Relaxed structures from a DFT study of the aqueous equilibrium [Hf(OH)6]²⁻ + C4H6O5 ⇌ [Hf(C4H3O5)(OH)3]²⁻ + 3 H2O; ligand, in any protonation state: L-malate

They can include metastable forms and fragments. Learned potentials proposed many of the starting structures.

A dissolved species (4 C, 6 H, 1 Hf and 8 O atoms, charge -2, singlet), relaxed in B3LYP-D4 in a continuum of water:
19
pbc="F F F"
Hf 0.885 -1.251 0.325
O 1.09 0.565 -0.671
C 0.189 1.565 -0.287
C -1.154 1.421 -1.026
C -1.859 0.072 -0.876
O -1.226 -0.905 -0.331
O -3.024 -0.038 -1.303
C -0.036 1.499 1.24
O -0.521 2.462 1.856
O 0.295 0.378 1.778
H 0.586 2.572 -0.513
H -1.857 2.211 -0.721
H -0.973 1.563 -2.105
O 1.061 -2.551 -1.245
O 0.174 -2.512 1.777
O 2.843 -1.366 0.892
H 0.348 -2.679 -1.885
H -0.344 -2.237 2.544
H 3.523 -0.769 0.552

A dissolved species (4 C, 8 H, 1 Hf and 9 O atoms, charge -2, singlet), relaxed in B3LYP-D4 in a continuum of water:
22
pbc="F F F"
Hf -0.976 -0.061 -1.523
O -0.387 1.14 0.046
C 0.932 1.2 0.508
C 1.034 1.161 2.034
C 0.565 -0.111 2.745
O 0.356 -0.029 3.983
O 0.454 -1.19 2.08
C 1.784 0.125 -0.195
O 1.179 -0.501 -1.147
O 2.972 -0.058 0.114
H 1.398 2.158 0.194
H 0.48 2.016 2.45
H 2.087 1.311 2.328
O -0.881 -1.67 -2.791
O -1.23 -1.643 0.156
O -0.7 1.372 -2.948
O -2.998 0.188 -1.355
H -3.532 -0.259 -0.685
H -0.739 1.157 -3.89
H -0.125 -2.265 -2.88
H -1.111 -2.565 -0.12
H -0.565 -1.476 0.895

A dissolved species (4 C, 8 H, 1 Hf and 9 O atoms, charge -2, singlet), relaxed in B3LYP-D4 in a continuum of water:
22
pbc="F F F"
Hf -1.711 0.898 0.212
O 0.328 -0.021 0.773
C 1.409 0.012 -0.162
C 1.725 -1.402 -0.675
C 1.862 -2.451 0.439
O 2.643 -3.413 0.264
O 1.128 -2.296 1.473
C 1.033 0.947 -1.316
O -0.179 1.367 -1.324
O 1.887 1.234 -2.167
H 2.301 0.431 0.334
H 2.642 -1.38 -1.278
H 0.906 -1.747 -1.329
O -1.052 2.647 1.101
O -2.068 -0.851 -0.825
O -2.434 0.175 1.975
O -3.334 1.751 -0.684
H 0.441 -0.914 1.251
H -0.342 3.204 0.76
H -1.393 -1.457 -1.155
H -2.222 0.598 2.818
H -3.569 2.667 -0.485

A dissolved species (4 C, 6 H, 1 Hf and 8 O atoms, charge -2, singlet), relaxed in B3LYP-D4 in a continuum of water:
19
pbc="F F F"
Hf -0.267 0.629 1.356
O 1.233 0.781 -0.073
C 0.865 0.412 -1.373
C 0.967 -1.111 -1.571
C 0.161 -1.97 -0.595
O -0.389 -1.41 0.422
O 0.078 -3.194 -0.816
C -0.575 0.891 -1.656
O -1.265 1.155 -0.602
O -1.003 0.975 -2.819
H 1.52 0.89 -2.125
H 2.023 -1.407 -1.454
H 0.677 -1.393 -2.595
O 0.76 -0.246 2.894
O -0.008 2.551 2
O -2.19 0.356 2.009
H 0.975 -1.188 2.894
H -2.97 0.336 1.441
H -0.591 2.943 2.665

A dissolved species (4 C, 6 H, 1 Hf and 8 O atoms, charge -2, singlet), relaxed in B3LYP-D4 in a continuum of water:
19
pbc="F F F"
Hf 0.924 0.095 1.128
O 0.791 0.865 -0.796
C -0.489 0.853 -1.364
C -0.806 -0.517 -1.991
C -0.688 -1.725 -1.062
O -0.157 -1.572 0.099
O -1.101 -2.828 -1.471
C -1.536 1.201 -0.283
O -1.125 1.054 0.926
O -2.681 1.566 -0.602
H -0.58 1.613 -2.161
H -0.102 -0.689 -2.822
H -1.815 -0.521 -2.433
O 1.8 1.784 1.869
O 2.617 -1.042 0.95
O 0.177 -0.648 2.886
H 3.482 -0.695 1.205
H -0.759 -0.658 3.123
H 2.047 1.863 2.8

A dissolved species (4 C, 8 H, 1 Hf and 9 O atoms, charge -2, singlet), relaxed in B3LYP-D4 in a continuum of water:
22
pbc="F F F"
Hf -0.442 -0.214 1.539
O 1.238 -0.008 0.388
C 1.553 -0.107 -0.964
C 0.69 -1.178 -1.676
C -0.805 -0.904 -1.611
O -1.315 -0.671 -0.45
O -1.492 -0.925 -2.65
C 1.451 1.238 -1.732
O 0.75 2.179 -1.244
O 2.065 1.312 -2.824
H 2.605 -0.427 -1.08
H 1 -1.283 -2.723
H 0.874 -2.138 -1.166
O -2.417 -0.141 2.12
O 0.341 0.581 3.255
O -0.088 -2.161 2.036
O -0.753 1.96 0.82
H -0.745 -2.682 2.518
H -1.653 2.209 0.562
H -3.153 -0.234 1.501
H 0.459 1.531 3.389
H -0.162 2.062 -0.008

A dissolved species (4 C, 8 H, 1 Hf and 9 O atoms, charge -2, singlet), relaxed in B3LYP-D4 in a continuum of water:
22
pbc="F F F"
Hf 0.174 0.821 -1.537
O -0.719 -0.419 -0.044
C -0.7 -0.083 1.32
C 0.089 -1.137 2.125
C -0.328 -2.566 1.829
O -0.728 -2.81 0.593
O -0.266 -3.464 2.661
C -0.083 1.312 1.518
O 0.35 1.869 0.446
O -0.033 1.818 2.651
H -1.731 -0.037 1.719
H 1.159 -1.072 1.856
H 0.004 -0.961 3.205
O 1.188 2.386 -2.461
O -0.283 -0.543 -3.013
O -1.607 1.832 -1.908
O 2.06 -0.008 -1.225
H -1.676 2.69 -2.344
H 2.875 0.381 -1.568
H 0.677 3.157 -2.743
H 0.336 -1.269 -3.176
H -0.755 -1.896 0.095

A dissolved species (4 C, 6 H, 1 Hf and 8 O atoms, charge -2, singlet), relaxed in B3LYP-D4 in a continuum of water:
19
pbc="F F F"
Hf -0.456 1.257 -0.427
O 0.252 -0.494 -1.303
C 0.115 -1.651 -0.527
C 1.273 -1.792 0.479
C 1.493 -0.61 1.424
O 0.865 0.491 1.205
O 2.29 -0.751 2.371
C -1.236 -1.612 0.222
O -1.758 -0.441 0.322
O -1.731 -2.649 0.697
H 0.11 -2.558 -1.157
H 1.154 -2.701 1.087
H 2.211 -1.917 -0.089
O -1.639 1.7 -2.031
O -1.508 2.286 1.024
O 1.062 2.556 -0.853
H -2.213 2.478 -2.034
H -1.263 3.212 1.162
H 0.981 3.197 -1.572

A dissolved species with 12 outer waters (4 C, 30 H, 1 Hf and 20 O atoms, charge -2, singlet), relaxed in B3LYP-D4 in a continuum of water:
55
pbc="F F F"
Hf 0.215 -0.784 0.218
O 0.758 1.172 -0.395
C 0.002 2.197 0.2
C -1.335 2.411 -0.538
C -2.228 1.183 -0.662
O -1.726 0.016 -0.49
O -3.434 1.344 -0.954
C -0.286 1.828 1.668
O -0.572 2.699 2.507
O -0.244 0.569 1.919
H 0.552 3.153 0.188
H -1.913 3.216 -0.062
H -1.119 2.745 -1.566
O 0.479 -1.643 -1.633
O -0.708 -2.319 1.2
O 2.079 -1.172 1.011
H -0.086 -1.415 -2.385
H -0.747 -2.41 2.176
H 2.779 -0.529 0.811
O 3.187 -1.553 -2.13
H 3.416 -2.264 -1.498
H 2.2 -1.54 -2.071
O 0.443 -4.264 -0.629
H 0.461 -3.479 -1.219
H 0.027 -3.879 0.17
O 2.11 -1.798 3.633
H 2.722 -2.542 3.732
H 2.132 -1.573 2.662
O -0.522 -2.464 3.998
H 0.449 -2.271 3.942
H -0.58 -3.363 4.353
O -0.779 5.35 1.803
H -0.306 5.832 2.496
H -0.679 4.398 2.047
O -4.524 3.836 -1.331
H -5.402 3.656 -1.697
H -4.122 2.944 -1.197
O 3.141 -3.519 0.055
H 2.808 -2.69 0.479
H 2.307 -3.961 -0.209
O 3.486 0.903 -0.748
H 3.453 0.052 -1.243
H 2.535 1.112 -0.582
O -2.975 -2.542 -0.361
H -2.261 -2.648 0.312
H -2.716 -1.684 -0.748
O 3.336 2.482 -3.104
H 3.575 2.016 -2.274
H 2.421 2.156 -3.256
O 0.754 1.35 -3.128
H 0.731 1.254 -2.14
H 0.852 0.443 -3.454
O -5.093 -0.643 0.194
H -4.502 -1.422 0.166
H -4.555 0.057 -0.237

A dissolved species with 12 outer waters (4 C, 30 H, 1 Hf and 20 O atoms, charge -2, singlet), relaxed in B3LYP-D4 in a continuum of water:
55
pbc="F F F"
Hf 0.523 -0.92 -0.265
O 0.572 0.796 -1.474
C 0.062 1.954 -0.868
C -1.471 2.018 -0.995
C -2.215 0.765 -0.552
O -1.546 -0.217 -0.067
O -3.456 0.722 -0.679
C 0.496 1.989 0.608
O 0.45 3.057 1.252
O 0.878 0.866 1.095
H 0.475 2.861 -1.342
H -1.877 2.873 -0.432
H -1.73 2.191 -2.052
O 0.131 -2.193 -1.778
O -0.102 -2.057 1.386
O 2.518 -1.363 -0.161
H -0.699 -2.236 -2.306
H 0.559 -2.652 1.769
H 2.842 -2.005 -0.817
O 0.906 0.404 3.876
H 0.091 -0.142 3.91
H 1.006 0.583 2.914
O -2.296 -2.235 -3.129
H -2.495 -3.064 -3.59
H -2.952 -2.189 -2.386
O -1.477 -1 3.401
H -1.919 -1.708 3.891
H -1.01 -1.441 2.634
O -0.304 2.941 3.905
H 0.005 3.089 2.981
H 0.135 2.089 4.126
O -2.614 1.528 2.979
H -1.88 2.082 3.319
H -2.279 0.611 3.085
O 2.54 -3.016 -2.641
H 2.549 -3.935 -2.948
H 1.592 -2.809 -2.417
O 3.017 1.337 -2.479
H 2.101 1.135 -2.147
H 3.576 1.198 -1.683
O 4.281 0.664 -0.053
H 5.172 0.292 -0.119
H 3.669 -0.124 -0.042
O -2.392 -3.439 0.817
H -2.125 -4.252 0.363
H -1.541 -2.962 1.004
O -3.987 -2.02 -0.982
H -3.437 -2.487 -0.309
H -3.865 -1.061 -0.788
O 3.619 -0.858 -4.084
H 3.402 -0.083 -3.514
H 3.243 -1.631 -3.61
O -0.5 5.402 0.162
H -0.091 6.094 0.702
H -0.152 4.557 0.534

A dissolved species with 12 outer waters (4 C, 32 H, 1 Hf and 21 O atoms, charge -2, singlet), relaxed in B3LYP-D4 in a continuum of water:
58
pbc="F F F"
Hf -0.87 0.316 -1.206
O -0.397 1.582 0.351
C 0.915 1.829 0.776
C 1.084 1.821 2.299
C 1.121 0.461 2.988
O 1.622 0.415 4.148
O 0.665 -0.561 2.397
C 1.872 0.856 0.071
O 1.339 0.185 -0.894
O 3.062 0.767 0.411
H 1.229 2.836 0.434
H 0.256 2.399 2.741
H 2.006 2.356 2.57
O -0.578 -1.221 -2.564
O -0.882 -1.3 0.403
O -0.867 1.772 -2.627
O -2.926 0.331 -0.987
H -3.33 -0.208 -0.291
H -1.123 1.499 -3.526
H 0.268 -1.69 -2.631
H -0.474 -2.175 0.179
H -0.346 -0.96 1.176
O 0.547 -3.582 -0.003
H 0.187 -4.48 0.04
H 1.125 -3.468 0.796
O 2.838 -2.009 4.77
H 2.739 -2.476 3.918
H 2.379 -1.152 4.604
O -2.624 -2.983 -2.815
H -1.835 -2.383 -2.723
H -2.424 -3.544 -3.578
O -0.619 4.408 -1.927
H -1.066 4.364 -1.055
H -0.686 3.476 -2.251
O -1.737 -0.067 -4.837
H -2.645 -0.147 -4.472
H -1.206 -0.538 -4.155
O 4.077 -1.822 0.315
H 3.629 -2.146 -0.495
H 3.809 -0.874 0.341
O 2.223 -2.273 -1.829
H 1.651 -2.852 -1.279
H 1.997 -1.365 -1.522
O 2.669 2.614 5.36
H 2.283 1.818 4.912
H 2.952 2.294 6.229
O -4.123 2.761 -0.95
H -3.725 1.85 -0.977
H -4.959 2.654 -0.473
O 2.154 -2.825 2.058
H 2.899 -2.494 1.499
H 1.61 -2.017 2.231
O -4.102 -0.622 -3.317
H -3.746 -0.195 -2.501
H -3.747 -1.535 -3.241
O -1.968 3.803 0.517
H -2.793 3.514 0.065
H -1.411 2.984 0.526

A dissolved species with 12 outer waters (4 C, 32 H, 1 Hf and 21 O atoms, charge -2, singlet), relaxed in B3LYP-D4 in a continuum of water:
58
pbc="F F F"
Hf -1.369 0.124 -1.165
O -0.723 0.796 0.688
C 0.627 0.88 1.055
C 0.916 0.326 2.451
C 0.851 -1.185 2.642
O 1.175 -1.627 3.783
O 0.509 -1.938 1.687
C 1.496 0.243 -0.039
O 0.864 -0.065 -1.119
O 2.718 0.087 0.125
H 0.939 1.943 1.076
H 0.214 0.788 3.163
H 1.919 0.647 2.773
O -1.388 -0.874 -2.977
O -1.189 -1.951 -0.309
O -1.287 1.93 -2.161
O -3.339 0.175 -0.641
H -3.783 -0.548 -0.176
H -1.172 1.912 -3.123
H -1.33 -1.839 -3.021
H -0.728 -2.609 -0.905
H -0.597 -1.898 0.496
O 0.674 3.577 -1.188
H 0.777 4.279 -1.847
H -0.017 2.975 -1.565
O 1.895 0.02 5.823
H 2.11 -0.584 6.549
H 1.634 -0.573 5.072
O 2.027 -3.85 0.367
H 2.716 -3.298 -0.072
H 1.534 -3.217 0.936
O -4.326 2.601 0.185
H -4.037 1.704 -0.117
H -3.924 3.204 -0.481
O -0.472 4.666 1.147
H -0.074 4.285 0.333
H -1.102 3.977 1.462
O -2.904 4.08 -1.702
H -2.312 3.307 -1.897
H -3.39 4.235 -2.526
O 3.811 -2.18 -1.006
H 3.487 -1.331 -0.62
H 3.389 -2.191 -1.886
O 0.343 -0.283 -4.943
H -0.003 -0.668 -5.761
H -0.361 -0.454 -4.256
O 1.863 -1.726 -3.061
H 1.571 -1.089 -2.364
H 1.483 -1.347 -3.882
O -2.195 2.639 2.002
H -1.669 1.921 1.562
H -3.005 2.698 1.444
O 1.069 -4.332 4.106
H 1.019 -4.462 5.064
H 1.098 -3.348 3.987
O 0.275 -3.655 -1.784
H 0.89 -3.856 -1.037
H 0.8 -3.042 -2.349
